1. transformation of Br$_2$ plus GaCl$_2$(NH$_2$)(H$_2$O) into NH$_2$Br plus GaBrCl$_2$(H$_2$O) under aqueous conditions, pure water as a continuum only, non-dissociated solutes at 1 mol/L: LC-ωPBE-D3(BJ)/SMD//B3LYP-D4 (remark: checked against only a few measurements) reaction Gibbs energy Δ$_r$G at 25 °C 36.6 kJ mol⁻¹